DFT results

Compound & Space group & Method & Result \\
\hline
Fe$_{2}$CoNi$_{2}$ & Imm2 & GGA-PBE & mean distance from Co to its 12 nearest neighbours 2.508 Å \\
Nb$_{3}$Co$_{5}$Ni$_{3}$ & Cm & GGA-PBE & mean distance from Co to its 12 nearest neighbours 2.600 Å; mean distance from Ni to its 12 nearest neighbours 2.605 Å \\
FeCo$_{4}$Pd & Cm & GGA-PBEsol & mean distance from Co to its 12 nearest neighbours 2.515 Å; mean distance from Pd to its 12 nearest neighbours 2.553 Å \\
Co2Ir7Ag2Cu & Pm & GGA-PBEsol & mean distance from Co to its 12 nearest neighbours 2.623 Å; mean distance from Ir to its 12 nearest neighbours 2.686 Å \\